DFT results

A full inhibitor layer of aniline (bound by aniline + NH2* → C6H6N* + NH3) on monoclinic HfO2(001) (aminated, bridging NH2: 3.8 nm⁻², bridging OH: 3.8 nm⁻²) (lateral cell area 1.06 nm², 3.8 molecules per square nanometre) was studied in r2SCAN+rVV10 (remark: the slab has a lower form), where its ⟨d(N–Hf)⟩ for bonds to the surface equals 2.28 Å, its mean net Bader charge of the largest adsorbed fragment per molecule equals -0.62 e and its change in the surface-normal dipole moment per cell compared with the uninhibited surface, positive if its positive end is on the vacuum side equals -0.50 e Å.